Simulation summary

We ran PBEsol on HSE06 geometries on Fe_Si in α-quartz silica (charge -2, spin 2, about C2 symmetry, nucleus: Fe with 4 O at 1.95 Å, part of the defect and with the most spin) and found that its net spin on the atom (in its Voronoi cell) is 3.608 electrons.

We ran r²SCAN on HSE06 geometries on Ti_Si in 4H-silicon carbide (4H polytype, charge -1, spin 1/2, on the quasi-cubic site of Si, about C1 symmetry, nucleus: Si with 4 C at 1.84 to 1.90 Å, 3.18 Å from the atom with the most spin, the lower in isotropic coupling's size of 2 such) (remark: not fully relaxed; sensitive to the k-mesh) and found that its net spin on the atom (in its Voronoi cell) is 0.013 electrons.

We ran HSE06 on C on N's site in Si2N2O (Cmc21) (charge 0, spin 1/2, about C1 symmetry, nucleus: Si with 1 O at 1.62 Å and 3 N at 1.71 to 1.73 Å, 4.42 Å from the atom with the most spin) and found that its net spin on the atom (in its Voronoi cell) is 0.002 electrons, its net s spin on the atom (in its PAW sphere) is 0.001 electrons and its net p spin on the atom (in its PAW sphere) is 0.001 electrons.

When Sb_N in beta-silicon nitride (P6₃/m, No. 176) (charge +1, spin 1/2, on the N site with 3 Si at a mean 1.74 Å, about Cs symmetry, nucleus: Si with 4 N at 1.68 to 1.96 Å, 2.61 Å from the atom with the most spin) is calculated with DD-PBE0 on HSE06 geometries (remark: this charge is never the stable one), the net spin on the atom (in its Voronoi cell) is 0.141 electrons.

When interstitial Nb in diamond cubic Si (Fd-3m) (charge 0, spin 1/2, about C3v symmetry, nucleus: Si with 4 Si at 2.33 to 2.35 Å, 4.53 Å from the atom with the most spin, mean of 3 alike) is calculated with HSE06 (remark: sensitive to the k-mesh), the net spin on the atom (in its Voronoi cell) is 0.004 electrons, the net s spin on the atom (in its PAW sphere) is 0.001 electrons and the net p spin on the atom (in its PAW sphere) is 0.001 electrons.

When the Va_Ga-Hᵢ complex in ZB gallium arsenide (charge 0, spin 1, about Cs symmetry, nucleus: Ga with 4 As at 2.44 to 2.47 Å, 2.44 Å from the atom with the most spin, mean of 2 alike) is calculated with HSE06 (remark: the ground state is unsure), the net spin on the atom (in its Voronoi cell) is 0.010 electrons, the net s spin on the atom (in its PAW sphere) is -0.004 electrons, the net p spin on the atom (in its PAW sphere) is 0.002 electrons and the net d spin on the atom (in its PAW sphere) is 0.007 electrons.

We ran HSE06 on the Al_Ti-Va_O complex in rutile (titanium dioxide) (charge 0, spin 1/2, about C1 symmetry, nucleus: Ti with 6 O at 1.99 to 2.08 Å, with the most spin) and found that its net spin on the atom (in its Voronoi cell) is 0.715 electrons, its net s spin on the atom (in its PAW sphere) is 0.006 electrons, its net p spin on the atom (in its PAW sphere) is 0.006 electrons and its net d spin on the atom (in its PAW sphere) is 0.697 electrons.

When Va_Ge in diamond-cubic germanium (Fd-3m, No. 227) (at the measured lattice, charge -2, spin 1, about C3v symmetry, nucleus: Ge with 4 Ge at 2.45 to 2.46 Å, 4.27 Å from the atom with the most spin, mean of 3 alike) is calculated with PBEsol on HSE06 geometries (remark: the ground state is unsure; probably depends on the cell's size; sensitive to the k-mesh), the net spin on the atom (in its Voronoi cell) is 0.021 electrons.

We ran PBEsol on HSE06 geometries on interstitial In in zinc-blende InP (F-43m) (charge +2, spin 1/2, about Td symmetry, nucleus: In with 4 P at 2.54 to 2.64 Å, 5.26 Å from the atom with the most spin, mean of 4 alike) and found that its net spin on the atom (in its Voronoi cell) is 0.052 electrons.

We ran r²SCAN on HSE06 geometries on the Sn_In-Zn_Ga complex in IGZO (P2/m, No. 10) (Ga and Zn ordered in rows, charge +1, spin 1/2, on the In site with 6 O at a mean 2.19 Å, about Cs symmetry, nucleus: Sn with 6 O at 2.07 to 2.11 Å, part of the defect, 5.81 Å from the atom with the most spin) and found that its net spin on the atom (in its Voronoi cell) is 0.000 electrons.

We ran PBEsol on HSE06 geometries on a vacancy of O next to a vacancy of O in HfO2 (Pca21) (charge -1, spin 1/2, on the O site with 4 Hf at a mean 2.18 Å and the O site with 4 Hf at a mean 2.18 Å, about C1 symmetry, nucleus: Hf with 7 O at 2.03 to 2.26 Å, 3.48 Å from the atom with the most spin) (remark: this charge is never the stable one; the electron may be partly the host's own) and found that its net spin on the atom (in its Voronoi cell) is 0.015 electrons.

When the P_Si-Hᵢ complex in zinc-blende SiGe (an ordered alloy, charge +1, spin 1/2, about C3v symmetry, nucleus: Ge with 1 H at 1.85 Å and 3 Si at 2.36 Å, with the most spin) is calculated with r²SCAN on HSE06 geometries (remark: this charge is never the stable one), the net spin on the atom (in its Voronoi cell) is 0.298 electrons.

We ran DD-PBE0 on HSE06 geometries on Fe_Sn in rutile tin dioxide (charge +1, spin 3/2, about D2h symmetry, nucleus: Sn with 6 O at 2.06 to 2.09 Å, 5.86 Å from the atom with the most spin, mean of 4 alike) (remark: the ground state is unsure) and found that its net spin on the atom (in its Voronoi cell) is 0.000 electrons.

We ran r²SCAN on HSE06 geometries on Cu_Zr in monoclinic zirconium dioxide (charge +2, spin 3/2, about C1 symmetry, nucleus: Zr with 7 O at 2.04 to 2.36 Å, 2.36 Å from the atom with the most spin) (remark: a lower, rearranged state exists; the ground state is unsure) and found that its net spin on the atom (in its Voronoi cell) is -0.018 electrons.